Computed values

crystal	symmetry	case	functional	result
Ga2SeS2	Imm2	gap: HSE06, wavelength: 589, thickness: 500	r2SCAN+rVV10 with independent particles and HSE06's gap	spread of the absorption onset energy E_onset between polarisations 1.42 eV; absorption coefficient at 589 nm 0.78 per μm; maximum theoretical power conversion efficiency (PCE) of a solar absorber layer 500 nm thick 14.9 %; electronic contribution to the relative permittivity at the independent-particle level 6.06
NaLiTiO₃	C2/c	-	HSE06	computed smallest direct gap 4.12 eV; volumetric mass density 3.63 g/cm3